Simulation summary

## Ni2Si (Pnma), S trapped at a vacancy of Ni, the lowest of the inequivalent Ni sites, S next to 8 Ni, one Si atom moved from its own site to a site of Ni
PBEsol on rescaled r2SCAN geometries results
remark: not checked against measurements; the small cell strains the interstitial, raising its energy; includes the vacancy's move to another kind of site
binding energy of interstitial sulfur to the vacancy excluding ZPE (positive for attraction): 2.49 eV
vacancy trap binding energy for the sulfur interstitial (attraction positive, r2SCAN ZPVE included): 2.50 eV